When the gas-phase dissociative electron attachment e⁻ + TeH(NMe2) → TeH⁻ + NMe2 is calculated with B2GP-PLYP-D3(BJ)//ωB97X-D3(BJ) (remark: not checked against measurements), the thermochemical reaction threshold ΔE(0 K) is -0.27 eV. When the reaction Si-O + HF → Si-F + H-O of one molecule with one Si-O bond in porous OSG low-k dielectric (SiCOH) with Si:CH3 = 3:2 (represented by Si₂₇C₁₈O₄₅H₅₄) (one site selected for low final-state energy, d(Si–O) = 1.63 Å, ∠Si–O–Si = 138°, attacked Si with 3 O and 1 C neighbors, leaving O with 2 Si) is calculated with rev-vdW-DF2 on r2SCAN+rVV10 geometries (remark: not checked against measurements; the glass is a bond-switching model), the energy of the unreacted molecule adjacent to the bond vs. the isolated molecule and guest-free glass is -0.34 eV. When polar orthorhombic (Pca21) ZrO2 with Dy on 12.5% of the cation sites and compensating vacancies on 3.12% of the O sites (stress-free, one quasi-random Zr28Dy4O62 cell) is calculated with HSE06 (remark: a more distorted form of the stress-free polar phase is lower), the orientationally averaged static dielectric constant, clamped cell is 25.2, the clamped static relative permittivity along a (long axis) is 20.5, the static dielectric constant along b at fixed strain is 25.4 and the clamped static relative permittivity along the polar axis c is 29.8. When F substituting for S beside an empty S site in the other S sublayer of an unsupported 2H-MoS₂ monolayer is calculated with rev-vdW-DF2 (remark: such values missed their lab check), the ε(+/0) − Ev is 0.65 eV, the Ec − ε(+/0) is 1.08 eV, the absolute (+1/0) transition level (vacuum level = 0) is -5.51 eV, the ε(0/−) − Ev is 1.71 eV, the Ec − ε(0/−) is 0.02 eV and the absolute (0/-1) transition level (vacuum level = 0) is -4.45 eV. When a substitutional Cl atom in the topmost atomic layer of the stepped Mo(321) surface (Cl shifts off the site during geometry optimization) is calculated with RPBE on rescaled rev-vdW-DF2 geometries (remark: the same calculation in rev-vdW-DF2 missed its lab check on pure metals), the Cl-for-Mo substitutional energy with μ(Cl) = E(HCl, gas) − ½E(H₂, gas) and μ(Mo) = E(solid Mo) per atom is -1.52 eV and the energy of the impurity at this site relative to the same kind of site 4.0 Å deep (negative means more stable here) is -5.88 eV. We ran r2SCAN on an In atom (bonded to 5 O and 1 H; to 5 O without the defect; 2.10 Å from the defect) at an O vacancy holding two H (charge 0; as two H on metals; the missing O was bonded to 3 In and 1 Zn; nearest metals In at 2.1 Å, In at 2.2 Å, Zn at 2.3 Å, In at 3.1 Å and In at 3.2 Å) in amorphous indium gallium zinc oxide with an atomic ratio of In:Ga:Zn = 10:1:1 (remark: such values missed their lab check, which had only other elements; a learned potential made the glass) and found that its indium-115 quadrupolar coupling C_Q is 192 MHz and its EFG asymmetry parameter η is 0.32. When a Zn atom (bonded to 4 O; 2.35 Å from the defect) at interstitial H (charge -1; as a hydroxyl; nearest metals Ga at 2.3 Å, Zn at 2.4 Å, Zn at 2.7 Å, Ga at 2.8 Å and In at 2.9 Å) in amorphous InGaZnO4 of low density (5.53 g/cm³) is calculated with LAK on r2SCAN geometries (remark: such values missed their lab check; a learned potential made the glass; metals trap two of the electrons, and in HSE06 such forms are almost never as stable as charge +1), the C_Q (e²qQ/h) of ⁶⁷Zn is -11.4 MHz. When the aqueous conversion of [Zn(C6H6O7)(H2O)3] (octahedral, singlet, ligand bound by 1 alcohol OH and 2 carboxyl O, protonated at carboxyl O and coordinated alcohol O) to [Zn(C6H6O7)(H2O)4] (octahedral, singlet, ligand bound by 1 alcohol OH and 1 carboxyl O, protonated at carboxyl O and coordinated alcohol O) (balanced by liquid water; ligand, in any protonation state: citrate) is calculated with LC-ωPBE-D3(BJ)/SMD//B3LYP-D4 with no outer waters (remark: not checked against measurements), the change in standard Gibbs free energy at 25 °C is 12.9 kJ mol⁻¹.